Calculated properties

1. CaScO(BO3) [Pnma], valence-band holes: r²SCAN + SOC largest ratio of power factor to scattering time at 300 K 6.8 ×10¹⁰ W/(m K² s), largest ratio of power factor to scattering time at 600 K 11 ×10¹⁰ W/(m K² s), largest ratio of power factor to scattering time at 900 K 14 ×10¹⁰ W/(m K² s)
2. HfZr2Se6 [P-3m1]: HSE06 + SOC intrinsic conductivity normalised by the relaxation time τ at 600 K 0.0038 ×10¹⁸ per Ω m s, intrinsic conductivity normalised by the relaxation time τ at 900 K 0.098 ×10¹⁸ per Ω m s
3. CuCo4GaS8 [F-43m]: r²SCAN energy above hull (E_hull) 0.0 meV atom⁻¹, cohesive energy Ec 4.12 eV/atom, density 4.79 g/cm^3
4. Ca2CuRh3O8 [Cm]: r²SCAN average second-order on-site IFC of Ca atoms 146 N/m, average second-order on-site IFC of Cu atoms 152 N/m, average second-order on-site IFC of Rh atoms 490 N/m, average second-order on-site IFC of O atoms 205 N/m
5. CuC2O2N2H10Cl2 [P-1]: r²SCAN+rVV10 average second-order on-site IFC of N atoms 756 N/m, average second-order on-site IFC of H atoms 244 N/m, average second-order on-site IFC of Cu atoms 168 N/m, average second-order on-site IFC of C atoms 832 N/m, average second-order on-site IFC of O atoms 424 N/m, average second-order on-site IFC of Cl atoms 61 N/m
6. Mg2TiSiN4 [Pmn21]: r²SCAN phonon free energy Fph(50 K) 88 meV atom⁻¹, phonon free energy Fph(100 K) 88 meV atom⁻¹, phonon free energy Fph(200 K) 83 meV atom⁻¹, phonon free energy Fph(298 K) 73 meV atom⁻¹, phonon free energy Fph(600 K) 11 meV atom⁻¹, phonon free energy Fph(1000 K) -124 meV atom⁻¹
7. Cr2MoO6 [P42/mnm], T/K = 600: r²SCAN+U cubic force at classical thermal amplitudes (% of harmonic) 20, percent 4-phonon contribution to τ⁻¹ of heat-carrying phonons 6, 100 × κC/(κP + κC) 7
8. SrMgZnF6 [P-31c]: r²SCAN r.m.s. amplitude of thermal vibration of Sr along the c-axis at T = 298 K 0.083 Å, rms displacement of Sr perpendicular to c at 298 K 0.104 Å, r.m.s. amplitude of thermal vibration of Mg along the c-axis at T = 298 K 0.106 Å, rms displacement of Mg perpendicular to c at 298 K 0.090 Å, r.m.s. amplitude of thermal vibration of Zn along the c-axis at T = 298 K 0.109 Å, rms displacement of Zn perpendicular to c at 298 K 0.089 Å
9. YScO2(O2) [Cm]: r²SCAN (remark: signs depend on the cell's orientation) electro-optical coefficient r23 -0.79 pm/V, electro-optical coefficient r13 -0.64 pm/V, electro-optical coefficient r51 -0.50 pm/V, electro-optical coefficient r31 -0.44 pm/V
10. LaCuIn [P-62m]: r²SCAN free-carrier plasma frequency 2.6 eV, rms Fermi velocity √⟨v_F²⟩ 0.34 ×10⁶ m/s, spin-summed Fermi-level DOS 0.52 per eV per atom, λe-ph 0.37, electron-phonon coupling parameter for transport 0.40, phonon energy at which the cumulative transport electron-phonon coupling reaches half its total 9.8 meV
11. luzonite-type InGa3As4: r²SCAN Frohlich parameter (hole) 0.17, Fröhlich α for electrons 0.054
12. Bi2MgS4 [C2/m], at 300 K: r²SCAN phonon frequency at which cumulative κ_lat reaches 50% of the total 38 cm⁻¹, phonon frequency at which cumulative κ_lat reaches 90% of the total 146 cm⁻¹